formula; space group; system; functional; remark; relative permittivity ε_r (electronic contribution, averaged over directions); orientationally averaged refractive index in the long-wavelength limit
Cs2Rb4OTe2; C2/m; -; r2SCAN+D3(BJ)-ATM; -; 3.858; 1.964
SnScIO6; P312, #149; (0001) plane strained biaxially by +2.4%; DFT (PBEsol); doubtful; 6.179; 2.486